Simulation summary

Calculations on a neutral vacancy on the Cl sublattice (5-fold site) in InCs2Cl5 [I4mm, no. 107] (32-atom cell, from the pure elements) with r2SCAN yield a ΔE_f of 2.9 eV.
With r2SCAN, we obtain for a neutral H interstitial in CsH4AlO2F4 [C2/c, no. 15] (24-atom cell, from the pure elements) a ΔE_f of 2.5 eV.
Calculations on a neutral vacancy on the Li sublattice in Al2CuLiSe4 [I-42m, no. 121] (32-atom cell, from the pure elements) with r2SCAN yield a ΔE_f of 2.6 eV.
With HSE06, we obtain for a neutral Ir-on-Y antisite defect in NiIrY2 [P4/mmm, no. 123] (32-atom cell, from the pure elements) (remark: doubtful: it includes the strain energy of another functional's geometry) a ΔE_f of 2.8 eV.
Calculations on a neutral vacancy on the H sublattice in Cu2PtC6N8H6 [P-3m1, no. 164] (69-atom cell, from the pure elements) with vdW-DF-C09 (remark: doubtful: it includes the strain energy of another functional's geometry) yield a ΔE_f of 2.3 eV.
Calculations on a neutral Cu interstitial in In4PAs2Sb [P1] (32-atom cell, from the pure elements) with r2SCAN+SOC (remark: doubtful: it includes the strain energy of another functional's geometry) yield a ΔE_f of 1.6 eV.
With r2SCAN+SOC, we obtain for a neutral Bi-on-Sb antisite defect in Sc2SbBi [R-3m, no. 166] (28-atom cell, from the pure elements) a ΔE_f of 0.6 eV.
Calculations on a neutral Al-on-Cu antisite defect (site 1 of 2) in Al6Cu6Ca [C2/m, no. 12] (26-atom cell, from the pure elements) with HSE06 (remark: doubtful: it includes the strain energy of another functional's geometry) yield a ΔE_f of 0.0 eV.
With r2SCAN, we obtain for a neutral Cu-on-Ni antisite defect (site 2 of 4) in Al6CuNi4Rh [Amm2, no. 38] (24-atom cell, from the pure elements) a ΔE_f of 0.8 eV.
With HSE06, we obtain for a neutral Xe interstitial defect in Cs2GeSe4 [P-1, no. 2] (28-atom cell, from the pure elements) (remark: doubtful: it includes the strain energy of another functional's geometry) a ΔE_f of 1.4 eV.
With HSE06, we obtain for a neutral Au-on-In antisite defect (11-fold site) in In6Au4Ba [P-6m2, no. 187] (33-atom cell, from the pure elements) (remark: doubtful: it includes the strain energy of another functional's geometry) a ΔE_f of 0.1 eV.
Calculations on a neutral Ag-on-Ga antisite in Sc2AgGa [P4/mmm] (32-atom cell, from the pure elements) with LDA (remark: doubtful: it includes the strain energy of another functional's geometry) yield a ΔE_f of 0.7 eV.
Calculations on a neutral vacancy on the Pt sublattice in GaPt6Ba2As [R-3m, no. 166] (30-atom cell, from the pure elements) with PBEsol yield a ΔE_f of 0.8 eV.
With MACE-MPA-0 (machine-learned potential), we obtain for a neutral P-on-Al antisite defect (site 5 of 5) in Al5InP2Sb4 [P1, no. 1] (36-atom cell, from the pure elements) a ΔE_f of 1.6 eV.
With PBEsol, we obtain for a neutral vacancy on the Te sublattice (next to 4 Zn) in Zn2Be2STe3 [P-4m2, no. 115] (32-atom cell, from the pure elements) (remark: doubtful: this method may have relaxed the cell to another structure than the given one) a ΔE_f of 2.9 eV.
With PET-OMat-S (machine-learned potential), we obtain for a neutral vacancy on the Al sublattice (site 5 of 5) in Al5In2P3Sb4 [Cm, no. 8] (42-atom cell, from the pure elements) a ΔE_f of 2.0 eV.
Calculations on a neutral C interstitial defect in CoIrLaP2 [I-4m2, no. 119] (25-atom cell, from the pure elements) with PBEsol yield a ΔE_f of 0.5 eV.
Calculations on a neutral In interstitial in In3YTe4 [R-3m, no. 166] (32-atom cell, from the pure elements) with LDA (remark: doubtful: it includes the strain energy of another functional's geometry) yield a ΔE_f of 0.4 eV.
Calculations on a neutral vacancy on the In sublattice (next to 1 As and 3 P) in ordered InP0.75As0.25 [Pmm2, no. 25] (32-atom cell, from the pure elements) with SevenNet-0 (machine-learned potential) yield a ΔE_f of 2.2 eV.
With PBEsol, we obtain for a neutral vacancy on the O sublattice (site 6 of 7) in CrBaP2O7 [P-1, no. 2] (44-atom cell, from the pure elements) a ΔE_f of 4.5 eV.
With r2SCAN+D4, we obtain for a neutral vacancy on the Te sublattice in BiKSTe [R3m, no. 160] (28-atom cell, from the pure elements) a ΔE_f of 2.0 eV.
Calculations on a neutral S interstitial in ordered Hg0.5Zn0.5S [Pm, no. 6] (24-atom cell, from the pure elements) with SevenNet-0 (machine-learned potential) yield a ΔE_f of 1.6 eV.
Calculations on a neutral Rh-on-Co antisite defect in CoRhSrSi2 [I-4m2, no. 119] (25-atom cell, from the pure elements) with r2SCAN+rVV10 yield a ΔE_f of -1.4 eV.
With PET-OMat-S (machine-learned potential), we obtain for a neutral vacancy on the Ag sublattice in AlAgAu2 [P4/mmm, no. 123] (32-atom cell, from the pure elements) a ΔE_f of 0.7 eV.
With r2SCAN, we obtain for a neutral vacancy on the Sb sublattice in Ag3K3Sb2 [R-3m, no. 166] (32-atom cell, from the pure elements) a ΔE_f of 2.8 eV.
With PBEsol, we obtain for a neutral Ge-on-Co antisite defect in CuCoCaGe2 [I-4m2, no. 119] (25-atom cell, from the pure elements) a ΔE_f of 0.3 eV.
Calculations on a neutral Ca vacancy in CaCu2Zn2 [I4/mmm] (25-atom cell, from the pure elements) with r2SCAN yield a ΔE_f of 3.2 eV.
With r2SCAN, we obtain for a neutral vacancy on the Ge sublattice (site 1 of 3) in Ni3CuY2Ge4 [P-4m2, no. 115] (30-atom cell, from the pure elements) a ΔE_f of 1.7 eV.
Calculations on a neutral Ti-on-Mo antisite in Ti3MoAl2 [P-3m1] (54-atom cell, from the pure elements) with HSE06 (remark: doubtful: it includes the strain energy of another functional's geometry) yield a ΔE_f of 1.1 eV.
Calculations on a neutral Li interstitial defect in Sn3TiS6Se2 [R-3m, no. 166] (24-atom cell, from the pure elements) with PBEsol yield a ΔE_f of -2.4 eV.
With HSE06, we obtain for a neutral Cu-on-Pt antisite defect (site 2 of 4) in Cu4Pt7 [P-1, no. 2] (33-atom cell, Cu-rich) (remark: doubtful: it includes the strain energy of another functional's geometry) a ΔE_f of -0.5 eV.
With PET-OMat-S (machine-learned potential), we obtain for a neutral Y vacancy in YScAl2N4 [P2/m] (32-atom cell, from the pure elements) a ΔE_f of 7.3 eV.